First-principles data

amorphous ternary oxide containing gallium and zinc in a mole ratio of 1 to 1, Ga atom (bonded to 4 O; 3.26 Å from the defect) at an O vacancy (charge +2; the missing O was bonded to 2 Ga and 1 Zn; nearest metals Zn at 1.6 Å, Ga at 2.2 Å, Ga at 2.6 Å, Zn at 3.2 Å and Ga at 3.3 Å); LAK on r2SCAN geometries (remark: such values missed their lab check; a learned potential made the glass; includes a lasting rearrangement of the glass); quadrupole coupling C_Q of ⁷¹Ga: 22.7 MHz
amorphous ternary oxide containing indium and zinc in a mole ratio of 1 to 2, In atom (bonded to 6 O; 3.08 Å from the defect) at interstitial H (charge -1; as H on metal; nearest metals Zn at 1.6 Å, In at 2.2 Å, Zn at 2.4 Å, In at 3.1 Å and Zn at 3.1 Å); r²SCAN (remark: not checked against measurements; a learned potential made the glass; usually not the lowest form at this charge; without the cell's charged background, about 0.2 eV higher per unit of positive charge; with the core hole its sign may differ); initial-state In 1s binding-energy shift (relative to its element's mean in the defect-free film): 0.35 eV; initial-state In 1s binding-energy shift (relative to the same atom without the defect): -0.10 eV
amorphous SiO2 surface at a coverage of 4.1 F atoms per nm², N atom (bonded to 2 C and Hf; N-C 1.44 to 1.46 Å, N-Hf 2.03 Å) of intact adsorbed HfCp(NMe2)3, at a coverage of 0.69/nm²; HSE06 ΔSCF on r2SCAN+rVV10 geometries (remark: not checked against measurements; one small patch, and a learned potential made the glass; the surface is metastable, as it has a lower form); core-level N 1s binding-energy shift (relative to N bonded to 2 C and Hf in gaseous HfCp(NMe2)3, a mean over 3 such atoms): 0.69 eV
Si dangling bond (backed by three O) with P in place of the Si near the interface of SiO2 on Si0.5Ge0.5(001) strained to Si, a-SiO2 side of interface 2, d = 3.2 Å; HISS (remark: one site in one model; shallow levels aren't counted); stable charge across the gap of Si0.5Ge0.5: 0.00 e
diffusion of the interstitial O along the coincidence interface of tetragonal MoSi2(110) with Si-terminated 3C-SiC(111), surface cell ratio 4:9, misorientation 0.1°, ε1 = -2% and ε2 = -2.3% in SiC; GGA-PBEsol (remark: the same calculation in r2SCAN missed its lab check; an idealized interface); migration barrier (along [-111]): 1.86 eV; migration barrier (in the plane, perpendicular to [-111]): 1.86 eV; migration barrier in the easiest direction minus the bulk's: 0.99 eV; migration barrier in the easiest direction minus the bulk's, plus the segregation energy: -3.04 eV
HfO2, recoiling O atom, monoclinic baddeleyite structure, axes a < b < c, β = 99°, bonded to 3 Hf, 192-atom cell at 0 K, kicked about 3° off [-100], 59° from pointing at a bonded neighbour, on a line that passes 1.0 Å from the Hf atom 3.4 Å ahead, one trajectory after a recoil of 42.8 eV; PBEsol on r2SCAN geometries (remark: not checked against measurements; the pseudopotentials are a few % off in the closest collision); potential energy over the perfect crystal's (at the trajectory's highest frame): 32.86 eV
β-Si3N4(0001) with respective NH2 and NH surface densities of 6.0 and 6.0 nm⁻², reaction N-H* + SiH3Cl → N-SiH3* + HCl (first ligand exchange), calculated in a cell of 1.50 square nanometers; HSE06-D3(BJ)//r2SCAN+rVV10 (remark: r2SCAN+rVV10 missed its lab check on barriers); activation barrier (from an intermediate): 0.51 eV; transition-state energy (relative to the separated reactants): -0.08 eV; reverse barrier (from an intermediate): 0.43 eV; overall barrier (largest rise from any state to a later one, desorption included): 0.69 eV
polar Pca2₁ phase of HfO2 with 3.12 cat.% Y and H on 1.56% of anion sites, σ = 0, Hf31YO63H SQS (one configuration), monodomain, direction 1 = longest axis, direction 3 = +P defined from the fluorite structure; r2SCAN+rVV10; clamped-ion piezoelectric constant e33: 0.60 C/m²; internal-strain part of the piezoelectric constant e33: -1.98 C/m²; clamped-ion elastic constant C33: 448 GPa